Computed values

Task: estimate the r2SCAN+rVV10 result for a single Au atom adsorbed on Mo(110) (remark: this method missed its lab check on barriers).
Answer: adatom migration barrier for hopping in the most favourable direction 0.236 eV

Task: estimate the r2SCAN+rVV10 result for a single adatom of W on the Ru(0001) substrate capped with one pseudomorphic Au layer (remark: not checked against measurements; the adatom is metastable, as it's lower once it enters or rearranges the surface; functionals disagree on its spin; the added element's arrangement is assumed).
Answer: adatom migration barrier for hopping in the most favourable direction 0.131 eV and barrier for replacement of a surface-layer atom by the adatom (exchange process) 0.475 eV

Q: What does DFT-PBEsol give for a single Rh adatom on bare AlN(10-10) (remark: the same calculation in r2SCAN+rVV10 missed its lab check on barriers)?
A: The adatom migration barrier for hopping in the most favourable direction is 0.637 eV and the hopping barrier in the direction with the second-lowest diffusion barrier is 1.332 eV.

Task: estimate the RPBE result for an Ni monomer on Ni(110) (remark: the same calculation in r2SCAN+rVV10 missed its lab check on barriers).
Answer: adatom migration barrier for hopping in the most favourable direction 0.324 eV, hopping barrier in the direction with the second-lowest diffusion barrier 1.269 eV and barrier for replacement of a surface-layer atom by the adatom (exchange process) 0.453 eV

Q: What does r2SCAN+rVV10 give for a single Ru adatom on the Ta(110) surface alloy with 25 at.% Ni in the outermost layer (remark: not checked against measurements; the slab's magnetism may be an artefact; the added element's arrangement is assumed)?
A: The adatom migration barrier for hopping in the most favourable direction is 1.168 eV and the barrier for replacement of a surface-layer atom by the adatom (exchange process) is 0.172 eV.

Task: estimate the RPBE result for a single adatom of Mo on the W(110) substrate capped with one pseudomorphic Pt layer (remark: not checked against measurements; functionals disagree on its spin; the added element's arrangement is assumed).
Answer: adatom migration barrier for hopping in the most favourable direction 0.621 eV and barrier for replacement of a surface-layer atom by the adatom (exchange process) 0.788 eV

Task: estimate the rev-vdW-DF2 result for a single Ta adatom on clean TaC(100) (remark: the same calculation in r2SCAN+rVV10 missed its lab check on barriers).
Answer: adatom migration barrier for hopping in the most favourable direction 0.185 eV

Q: What does r2SCAN+rVV10 give for a single Rh atom adsorbed on Ir(110) (remark: this method missed its lab check on barriers; the program warned about an electronic state; the slab's magnetism may be an artefact)?
A: The adatom migration barrier for hopping in the most favourable direction is 0.771 eV, the hopping barrier in the direction with the second-lowest diffusion barrier is 1.525 eV and the barrier for replacement of a surface-layer atom by the adatom (exchange process) is 1.248 eV.

Q: What does RPBE give for a single Ir atom adsorbed on a two-monolayer pseudomorphic Ir film on Rh(111) (remark: not checked against measurements; functionals disagree on its spin; the added element's arrangement is assumed)?
A: The adatom migration barrier for hopping in the most favourable direction is 0.314 eV.

Task: estimate the r2SCAN+rVV10 result for an Al monomer on Al(110) (remark: this method missed its lab check on barriers).
Answer: adatom migration barrier for hopping in the most favourable direction 0.615 eV, hopping barrier in the direction with the second-lowest diffusion barrier 0.988 eV and barrier for replacement of a surface-layer atom by the adatom (exchange process) 0.651 eV

Q: What does RPBE give for an individual Mo adatom on Cu(100) at +3% (tensile) in-plane biaxial strain (remark: not checked against measurements)?
A: The adatom migration barrier for hopping in the most favourable direction is 0.496 eV and the barrier for replacement of a surface-layer atom by the adatom (exchange process) is 0.417 eV.

Q: What does rev-vdW-DF2 give for a single Si adatom on bare CoSi2(111), ending in a Si-Co-Si trilayer (remark: the same calculation in r2SCAN+rVV10 missed its lab check on barriers)?
A: The adatom migration barrier for hopping in the most favourable direction is 0.570 eV.

Q: What does r2SCAN+rVV10 give for a single Ir adatom on 4H-SiC(0001), with one H on each top Si atom (remark: this method missed its lab check on barriers; the adatom is metastable, as it's lower once it enters or rearranges the surface; it may sink or react before it hops; it has partly or wholly broken a bond of the surface)?
A: The adatom migration barrier for hopping in the most favourable direction is 0.238 eV.

Q: What does DFT-PBEsol give for a single Mo adatom on Au(111) (remark: the same calculation in r2SCAN+rVV10 missed its lab check on barriers)?
A: The adatom migration barrier for hopping in the most favourable direction is 0.065 eV and the barrier for replacement of a surface-layer atom by the adatom (exchange process) is 0.609 eV.

Q: What does rev-vdW-DF2 give for Ag/θ-TaN(0001) (single adatom, clean Ta-terminated surface) (remark: the same calculation in r2SCAN+rVV10 missed its lab check on barriers)?
A: The adatom migration barrier for hopping in the most favourable direction is 0.148 eV.

Q: What does r2SCAN+rVV10 give for a single Pd adatom on one-layer MoS₂ (remark: this method missed its lab check on barriers)?
A: The adatom migration barrier for hopping in the most favourable direction is 0.421 eV.